Computed values

When interstitial H near the pseudomorphic Al0.5Ga0.5N/GaN(0001) interface (2.7 Å into the GaN from interface 1, the Ga face, (0001), of GaN against Al0.5Ga0.5N, bonded to 1 N at charge +1, bonded to 3 Ga at charge -1) is calculated with r²SCAN (remark: one site in one model; one charge is only metastable; its depth differs with its charge; the same calculation in HSE06 missed its lab check), the thermodynamic charge-state transition energy (+1/0) from the valence band top of GaN is 3.07 eV.
When the elementary step Si2Cl6* → SiCl2SiCl3* + Cl* on the Cp-precovered (3.4 per nm²) Si-terminated CoSi2(111) surface (1.49 nm² cell) is calculated with harmonic transition-state theory on r²SCAN+rVV10//rev-vdW-DF2 (remark: the same calculation in rev-vdW-DF2 missed its lab check on clean surfaces' barriers; the surface itself rearranges; the search may have missed a lower arrangement of the layer; the barrier may be too low, as DFT didn't follow the whole path; may be too fast, as any rise to the separated fragments isn't counted), the log10 of the forward rate constant in s⁻¹ at 200 °C is -1.8, the log10 of the forward rate constant in s⁻¹ at 300 °C is 0.8, the log10 of the forward rate constant in s⁻¹ at 400 °C is 2.6 and the common logarithm of the reaction probability per surface collision from the gas phase at 300 °C, layer blocking not included is -11.3.
We ran ωB97M-V//r²SCAN+rVV10 on the reaction O-Fe(C5H5)* + H2O + H2O → O-Fe(OH)* + CpH + H2O (co-reactant's ligand exchange; following O-H* + FeCp2 → O-Fe(C5H5)* + CpH; the grafted Fe is bonded to one O and one OH of the surface) on α-cristobalite SiO2(101) with 4.9 single Si-OH groups per nm² (1.63 nm² cell) (remark: r2SCAN+rVV10 missed its lab check on barriers) and found that its barrier height referenced to the adsorbed state is 1.55 eV, its relative energy of the transition state (zero = separated reactants) is 0.04 eV, its barrier for the back reaction of the adsorbed products is 1.26 eV and its Ea,overall incl. desorption (largest energy increase from any state to a later one) is 1.70 eV.
When one He atom in amorphous Na2Si2O5 (at one cell's bottleneck, in a ring of 1 Na, 5 Si and 6 O atoms, centred 1.51 Å from the nearest atom of the undisturbed glass, closest contact He to Na 2.01 Å) is calculated with r²SCAN+rVV10 (remark: a learned potential made the glass; the top is approximate, as no saddle converged), the jump distance is 5.0 Å, the net displacement of the most displaced host atom in the barrier-crossing event is 0.2 Å, the hopping barrier for that one jump from its shallower minimum, using coarser settings is 0.43 eV and the barrier height of that single hop above the lower of its two minima, at coarser numerical settings is 0.60 eV.
When an individual Si atom on the (10-10) surface of Ru is calculated with RPBE (remark: the same calculation in r2SCAN+rVV10 missed its lab check on barriers; the program warned about an electronic state; the slab's magnetism may be an artefact), the hopping diffusion barrier E_hop along the lowest-barrier direction is 0.555 eV and the activation energy for surface diffusion by hopping, second-lowest-barrier direction is 1.142 eV.
When the gas-phase oxidative addition Mo(CH2CHCHCH2)2 + HI → MoH(CH2CHCHCH2)2I is calculated with ωB97M-V//ωB97X-D3(BJ) (remark: this method missed its lab check on transition metals' reaction enthalpies; a species has a lower, rearranged form), the ΔrH(298 K) is -178.0 kJ/mol, the Gibbs free energy of the products relative to the reactants at 100 °C and 1 bar is -114.6 kJ/mol, the Gibbs free energy of the products relative to the reactants at 200 °C and 1 bar is -97.2 kJ/mol, the Gibbs free energy of the products relative to the reactants at 300 °C and 1 bar is -79.8 kJ/mol and the Gibbs free energy of the products relative to the reactants at 400 °C and 1 bar is -62.3 kJ/mol.
When ferroelectric Pca21-phase ZrO2 with uncompensated V_O (3.12% of O sites) ((111) film at 0% biaxial strain, Zr32O62 cell, uniform polarization reversal through the tetragonal structure) is calculated with HSE06 on r²SCAN+rVV10 geometries, the theoretical electronic band gap (at the transition state) is 1.99 eV.
When phosphorus in an interstitial position (P_i) in tetragonal MoSi2 (space group I4/mmm, no. 139) (most stable site, P taken from PH3 with release of H2) is calculated with PBEsol on rescaled r²SCAN geometries (remark: not checked against measurements), the solution energy without ZPE correction is 5.32 eV and the solution energy including r2SCAN zero-point energy is 5.16 eV.